Calculated properties

Mg14CrVO16 (Pmmm) by r²SCAN+U → B/G 1.44, speed of sound (longitudinal) 9.17 km/s, vt 5.51 km/s, Debye-averaged speed of sound 6.09 km/s, Debye temperature 858 K, minimal lattice thermal conductivity (k_min) 2.5 W/m·K
BaP3 (P21/c) by r²SCAN+rVV10 → B/G 1.71, speed of sound (longitudinal) 4.60 km/s, vt 2.64 km/s, Debye-averaged speed of sound 2.93 km/s, Debye temperature 298 K, minimal lattice thermal conductivity (k_min) 0.64 W/m·K
Co2Pt2O7 (Fd-3m) by r²SCAN+U (remark: metallic, and in good metals electrons carry most of the heat) → B/G 1.91, speed of sound (longitudinal) 5.70 km/s, vt 3.16 km/s, Debye-averaged speed of sound 3.52 km/s, Debye temperature 480 K, minimal lattice thermal conductivity (k_min) 1.4 W/m·K
Pt3AgZn2 (P4/mmm) by r2SCAN meta-GGA (remark: metallic, and in good metals electrons carry most of the heat) → B/G 3.13, speed of sound (longitudinal) 4.14 km/s, vt 1.96 km/s, Debye-averaged speed of sound 2.20 km/s, Debye temperature 267 K, minimal lattice thermal conductivity (k_min) 0.74 W/m·K